DFT results

ZrTi4N5 (I4/m), (001) surface / DFT-PBEsol / surface energy: 1.4 J/m2
triclinic Mg$_{6}$AuCd$_{6}$Sn$_{12}$P$_{23}$ (P1) / HSEsol / density: 4.42 g/cm³
cubic NbPtAl (F-43m) / hybrid DFT (HSE06) / computed band gap: 0.7 eV
IrBe (Pm-3m) / DFT (r2SCAN) / shear modulus: 143 GPa / Young's modulus: 366 GPa
tetragonal LiMgNi$_{3}$Al$_{2}$ (I4mm) / DFT (r2SCAN) / net moment: 0.0 μB/atom
tetragonal Be$_{2}$GeSiP$_{4}$ (111) surface (I-42m) / r2SCAN+rVV10 (remark: may be polar) / surface energy: 1.5 J/m2
monoclinic Mg$_{6}$IrV$_{11}$O$_{36}$ (Cm) / DFT (r2SCAN) / shear modulus: 44 GPa / Young's modulus: 111 GPa
tetragonal Gd$_{4}$Si$_{2}$O$_{7}$S$_{3}$ (I4$_{1}$/amd) / DFT (r2SCAN) (remark: the magnetic order is undecided) / net moment: 0.0 μB/atom
tetragonal LiIn$_{2}$GaSb$_{2}$Te$_{2}$ (001) surface (P-4m2) / r2SCAN+rVV10 / ionization energy: 4.3 eV
Heusler Ru$_{2}$TaAl, temperature: 300, bands: hse06, doping: 20 / Boltzmann transport with scattering in proportion to the density of states (r2SCAN's bands fitted to HSE06's, with spin-orbit coupling) / Seebeck coefficient with 10²⁰ electrons per cm³ at 300 K, with scattering in proportion to the density of states: -37 μV/K / Seebeck coefficient with 10²⁰ holes per cm³ at 300 K, with scattering in proportion to the density of states: 53 μV/K
trigonal Cd$_{5}$Se$_{4}$S (P3m1) / HSE06+D3 / computed least direct gap: 1.63 eV / computed band gap with spin-orbit coupling: 1.49 eV / density: 5.58 g/cm³ / energy above competing phases: 6 meV/atom
orthorhombic NiGa$_{2}$ (100) surface (Immm), spin polarization neglected / DFT (r2SCAN) / surface energy: 1.2 J/m2